Simulation summary

When the (11-20) surface plane of Sc4SnBiN2 in P-6m2, #187 (film thickness 5.0 Å) is calculated with HSE (remark: doubtful: it includes the strain energy of another functional's geometry), the surface energy is 1.3 J/m².